DFT results

Q: What does r²SCAN give for Y2AuAl2 (space group C2/m)?
A: The Im ε_inter at ħω = 3 eV is 9.1 and the Im ε_inter at ħω = 5 eV is 8.7.

Task: estimate the r²SCAN result for TlLaO (space group P4/nmm).
Answer: Im ε_inter at ħω = 0.5 eV 24, Im ε_inter at ħω = 0.75 eV 11, Im ε_inter at ħω = 1 eV 3.7, Im ε_inter at ħω = 1.25 eV 7.0, Im ε_inter at ħω = 1.5 eV 20 and Im ε_inter at ħω = 2 eV 16

Task: estimate the r²SCAN result for TiCuAuGa (space group F-43m).
Answer: Im ε_inter at ħω = 3 eV 12 and Im ε_inter at ħω = 5 eV 11

Q: What does r²SCAN give for DyPt2Si (space group Pnma)?
A: The Im ε_inter at ħω = 3 eV is 13 and the Im ε_inter at ħω = 5 eV is 8.2.